DFT results

- Si(100)-(2×1), with one H on each dimer atom, etch step (*Si)2(*SiH)SiF + HF(g) → (*Si)(*SiH)SiF2 + *SiH (HF breaking the Si-Si back bond; biaxially strained by -2%), 1.14 nm² cell: r2SCAN+rVV10 Si-F distance at the transition state (a bond that the reaction forms) 1.94 Å, Si-H distance at the transition state (a bond that the reaction forms) 1.79 Å, F-H distance at the transition state (a bond that the reaction breaks) 1.15 Å, Si-Si distance at the transition state (a bond that the reaction breaks) 2.68 Å, lower bound on the transition state's imaginary frequency 833 cm-1
- α-cristobalite SiO2(101) slab terminated with F at an areal density of 4.9 nm⁻², etch step (*O)SiF3 + HF(g) + NH3(g) → *OH + NH3(g) + SiF4(g) (HF breaking the last Si-O back bond, with NH3 as the proton's relay; once the site has reacted with 2 HF), in-plane cell area of 1.63 nm²: r2SCAN+rVV10 (remark: the saddle covers only a later part of the step) Si-F distance at the transition state (a bond that the reaction forms) 1.58 Å, N-H distance at the transition state (a bond that the reaction forms) 1.02 Å, O-H distance at the transition state (a bond that the reaction forms) 1.60 Å, F-H distance at the transition state (a bond that the reaction breaks) 3.15 Å, N-H distance at the transition state (a bond that the reaction breaks) 1.08 Å, Si-O distance at the transition state (a bond that the reaction breaks) 2.34 Å